Sr2PdZn5 (space group Cmcm)
functional: r²SCAN
L* (CIELAB colour): 87
colour parameter a*: -1
CIELAB b*: 3
CIELAB chroma C*: 3

Ba2Ni2Ga (space group C2/c, No. 15)
functional: r²SCAN
L* (CIELAB colour): 77
colour parameter a*: 1
CIELAB b*: 1
CIELAB chroma C*: 1

W3Te4 (space group R-3)
functional: r²SCAN+rVV10
L* (CIELAB colour): 68
colour parameter a*: 0.00
CIELAB b*: 4
CIELAB chroma C*: 4

CoAl3 (space group P63/mmc, No. 194)
functional: r²SCAN
L* (CIELAB colour): 76
colour parameter a*: 0.00
CIELAB b*: 2
CIELAB chroma C*: 2